Calculated properties

With PBE0-D3(BJ)//ωB97X-D3(BJ), we obtain for the gas-phase ion-pair formation e⁻ + Mo(NMe2)2 → Mo(NMe2)⁺ + NMe2⁻ + e⁻ (remark: not checked against measurements) a thermochemical threshold at 0 K of 8.78 eV.
With ωB97M-V//ωB97X-D3(BJ), we obtain for the gas-phase electron-impact dissociative ionization TiO(OH)2 + e⁻ → O⁺ + Ti(OH)2 + 2e⁻ (remark: not checked against measurements) a thermochemical threshold at 0 K of 20.42 eV.
Calculations on the gas-phase ion-pair formation e⁻ + B(SiCl3)Cl2 → B(SiCl3)Cl⁺ + Cl⁻ + e⁻ with r2SCAN-D4//ωB97X-D3(BJ) (remark: not checked against measurements) yield a thermochemical threshold at 0 K of 8.79 eV.
With ωB97M-V//ωB97X-D3(BJ), we obtain for the gas-phase dissociative electron attachment e⁻ + GeH2MeCl → GeH2Cl⁻ + CH3 (remark: not checked against measurements) a thermochemical threshold at 0 K of 1.03 eV.
With ωB97M-V//ωB97X-D3(BJ), we obtain for dissociative ionization of gas-phase SeO(OH)2 by electron impact to give Se(OH)2⁺ + O + 2e⁻ (remark: not checked against measurements) a thermochemical threshold at 0 K of 12.78 eV.
Calculations on the gas-phase dissociative electron attachment e⁻ + ZnMe(SiMe3) → ZnMe⁻ + SiMe3 with ωB97M-V//ωB97X-D3(BJ) (remark: not checked against measurements) yield a thermochemical threshold at 0 K of 2.16 eV.
Calculations on the gas-phase dissociative ionization e⁻ + BHMe2 → BHMe⁺ + CH3 + 2 e⁻ with r2SCAN-D4//ωB97X-D3(BJ) (remark: not checked against measurements) yield a thermochemical threshold at 0 K of 11.27 eV.
With ωB97M-V//ωB97X-D3(BJ), we obtain for the H⁻ + SnH2(NH2)⁺ ion-pair channel of gas-phase SnH3(NH2) under electron impact (remark: not checked against measurements) a thermochemical threshold at 0 K of 9.22 eV.
Calculations on the gas-phase dissociative electron attachment e⁻ + CHF2OCH3 → CH3OCHF⁻ (rearranged) + F (parent molecule: difluoromethyl methyl ether) with PBE0-D3(BJ)//ωB97X-D3(BJ) (remark: not checked against measurements) yield a thermochemical threshold at 0 K of 2.32 eV.
With r2SCAN-D4//ωB97X-D3(BJ), we obtain for the gas-phase dissociative electron attachment e⁻ + WF5(NHMe) → WF5⁻ + NHMe (remark: not checked against measurements) a thermochemical threshold at 0 K of 1.30 eV.
With ωB97M-V//ωB97X-D3(BJ), we obtain for the gas-phase electron-impact dissociative ionization AlHBr2 + e⁻ → H⁺ + AlBr2 + 2e⁻ (remark: not checked against measurements) a thermochemical threshold at 0 K of 16.98 eV.
With CCSD(T)//ωB97X-D3(BJ), we obtain for the MgF⁻ + Cl dissociation channel of electron attachment to an isolated MgFCl molecule (remark: not checked against measurements) a thermochemical threshold at 0 K of 3.36 eV.
With ωB97M-V//ωB97X-D3(BJ), we obtain for the GaHCl⁻ + F dissociation channel of electron attachment to an isolated GaHFCl molecule (remark: not checked against measurements) a thermochemical threshold at 0 K of 3.42 eV.
With CCSD(T)//ωB97X-D3(BJ), we obtain for the IrCl4⁻ + O dissociation channel of electron attachment to an isolated IrOCl4 molecule (remark: not checked against measurements; a large triples correction) a thermochemical threshold at 0 K of -1.52 eV.
Calculations on the gas-phase dissociative ionization e⁻ + InH2Me → InH2 + CH3⁺ + 2 e⁻ with B2GP-PLYP-D3(BJ)//ωB97X-D3(BJ) (remark: not checked against measurements) yield a thermochemical threshold at 0 K of 12.46 eV.
With B2GP-PLYP-D3(BJ)//ωB97X-D3(BJ), we obtain for the gas-phase dissociative ionization e⁻ + Hf(EtCp)(NMe2)2 → Hf(EtCp)(NMe2)⁺ (rearranged) + NMe2 + 2 e⁻ (remark: not checked against measurements) a thermochemical threshold at 0 K of 9.14 eV.
Calculations on the gas-phase dissociative ionization e⁻ + TaCl5(PMe3) → TaCl4(PMe3)⁺ + Cl + 2 e⁻ with r2SCAN-D4//ωB97X-D3(BJ) (remark: not checked against measurements) yield a thermochemical threshold at 0 K of 10.12 eV.
With CCSD(T)//ωB97X-D3(BJ), we obtain for the gas-phase ion-pair formation e⁻ + SeEtF → SeF⁻ + C2H5⁺ + e⁻ (remark: not checked against measurements) a thermochemical threshold at 0 K of 8.55 eV.
With B2GP-PLYP-D3(BJ)//ωB97X-D3(BJ), we obtain for the gas-phase dissociative ionization e⁻ + SiHFI → SiFI + H⁺ + 2 e⁻ (remark: not checked against measurements) a thermochemical threshold at 0 K of 15.52 eV.
Calculations on the loss of F⁻ from PbF4 on gas-phase electron attachment to leave neutral PbF3 with ωB97M-V//ωB97X-D3(BJ) (remark: not checked against measurements) yield a thermochemical threshold at 0 K of -0.28 eV.
With B2GP-PLYP-D3(BJ)//ωB97X-D3(BJ), we obtain for the gas-phase dissociative ionization e⁻ + Ir(CO)(PMe3) → Ir(PMe3)⁺ + CO + 2 e⁻ (remark: not checked against measurements) a thermochemical threshold at 0 K of 9.20 eV.
Calculations on the gas-phase electron-impact dissociative ionization InOI + e⁻ → O⁺ + InI + 2e⁻ with r2SCAN-D4//ωB97X-D3(BJ) (remark: not checked against measurements) yield a thermochemical threshold at 0 K of 16.22 eV.
With ωB97M-V//ωB97X-D3(BJ), we obtain for the gas-phase dissociative electron attachment e⁻ + Al(iBu)Cl2 → AlCl2 + iBu⁻ (remark: not checked against measurements) a thermochemical threshold at 0 K of 3.45 eV.
Calculations on the gas-phase dissociative electron attachment e⁻ + SbMe2(SMe) → SbMe(SMe) + CH3⁻ with ωB97M-V//ωB97X-D3(BJ) (remark: not checked against measurements) yield a thermochemical threshold at 0 K of 2.35 eV.